Simulation summary

transition-state theory on HSE06-D3(BJ)//r2SCAN+rVV10 predicts that tetrakis(dimethylamido)hafnium adsorbed on a full inhibitor layer of butyltrihydroxysilane (bound by Si(nBu)(OH)3 + H* → SiC4H11O2* + H2O; 2.8 per nm²) on a-SiO₂ slab with 4.1 surface OH per nm² (cell footprint 1.45 nm²) (remark: not checked against measurements; one patch of a glass that a learned potential made; the slab has a lower form; with estimated vibrations) has a molecular desorption activation energy from the local Arrhenius slope at 250 °C of 1.18 eV, a log10 of the molecular desorption rate constant in s⁻¹ at 150 °C of 8.2, a log10 of the molecular desorption rate constant in s⁻¹ at 250 °C of 10.9 and a log10 of the molecular desorption rate constant in s⁻¹ at 350 °C of 12.7.
transition-state theory on HSE06-D3(BJ)//r2SCAN+rVV10 gives Mo(CO)6 adsorbed on a full inhibitor layer of butyltrihydroxysilane (bound by Si(nBu)(OH)3 + NH2* → SiC4H11O3* + NH3; 3.4 per nm²), less one molecule per cell, on amorphous Si₃N₄, surface groups: 4.3 NH₂/nm² + 4.3 NH/nm² (cell footprint 1.16 nm²) (remark: not checked against measurements; one patch of a glass that a learned potential made; the reference layer relaxed to a lower form; the slab has a lower form; with estimated vibrations) a molecular desorption activation energy from the local Arrhenius slope at 250 °C of 0.75 eV, a log10 of the molecular desorption rate constant in s⁻¹ at 150 °C of 7.4, a log10 of the molecular desorption rate constant in s⁻¹ at 250 °C of 9.2 and a log10 of the molecular desorption rate constant in s⁻¹ at 350 °C of 10.3.
transition-state theory on rev-vdW-DF2//r2SCAN+rVV10 predicts that tetrakis(ethylmethylamido)hafnium adsorbed on a-Al₂O₃ slab with 7.2 surface OH per nm² (cell footprint 2.22 nm²) (remark: not checked against measurements; includes a surface proton's move; one patch of a glass that a learned potential made; the slab has a lower form) has a molecular desorption activation energy from the local Arrhenius slope at 250 °C of 1.21 eV, a log10 of the molecular desorption rate constant in s⁻¹ at 150 °C of 8.0, a log10 of the molecular desorption rate constant in s⁻¹ at 250 °C of 10.7 and a log10 of the molecular desorption rate constant in s⁻¹ at 350 °C of 12.6.
transition-state theory on rev-vdW-DF2//r2SCAN+rVV10 predicts that bis(ethylcyclopentadienyl)ruthenium adsorbed on a full inhibitor layer of 1,2,4-triazole (bound by triazole → C2H3N3*; 3.8 per nm²), less one molecule per cell, on bare Ru(0001) (1.57 nm² cell) (remark: not checked against measurements; with estimated vibrations) has a molecular desorption activation energy from the local Arrhenius slope at 250 °C of 0.77 eV, a log10 of the molecular desorption rate constant in s⁻¹ at 150 °C of 9.1, a log10 of the molecular desorption rate constant in s⁻¹ at 250 °C of 10.8 and a log10 of the molecular desorption rate constant in s⁻¹ at 350 °C of 12.0.